First-principles data

Compound & Space group & Functional & 589 nm refractive index along an indicatrix axis inclined at 42° to b & n (λ = 589 nm, E at 19° to c) & Refractive index at 589 nm in a direction 38° from the a axis \\
\hline
PbFeBrCl$_4$ & #2 & r²SCAN+U+rVV10 shifted to the HSE06 gap & 2.03 & 2.13 & 2.19 \\